{"formula": "α-quartz silicon(IV) oxide", "sg": "P3221, No. 154", "case": "interstitial N, charge -2, spin 1/2, about C1 symmetry, nucleus: O with 2 Si at 1.59 to 1.62 Å, 3.1 Å from the atom with the most spin", "xc": "PBEsol on HSE06 geometries", "remark": "this charge is never the stable one", "isotropic ¹⁷O hyperfine coupling a [MHz]": -3.53, "axial ¹⁷O hyperfine coupling b (A∥ = a + 2b) [MHz]": -0.74, "quadrupole coupling eQVzz/h of ¹⁷O [MHz]": -5.28, "net spin on the atom (in its Voronoi cell) [electrons]": 0.006}
{"formula": "monoclinic HfO2", "sg": "P21/c", "case": "Al on Hf's site next to N on O's site, charge +1, spin 1/2, on the O site with 3 Hf at a mean 2.08 Å, about C1 symmetry, nucleus: O with 1 N at 1.37 Å and 2 Hf at 2.06 to 2.18 Å, 1.37 Å from the atom with the most spin", "xc": "DD-PBE0 on HSE06 geometries", "remark": "this charge is never the stable one", "isotropic ¹⁷O hyperfine coupling a [MHz]": -16.9, "axial ¹⁷O hyperfine coupling b (A∥ = a + 2b) [MHz]": -30.5, "quadrupole coupling eQVzz/h of ¹⁷O [MHz]": -10.7, "net spin on the atom (in its Voronoi cell) [electrons]": 0.167}